First-principles data

RuFeSrO6 (P312) by HSE (remark: doubtful) -> largest single-site spin moment (m_max) 2.612 μ_B
Cr5Te6Se2 (C2/m) by HISS -> largest single-site spin moment (m_max) 3.508 μ_B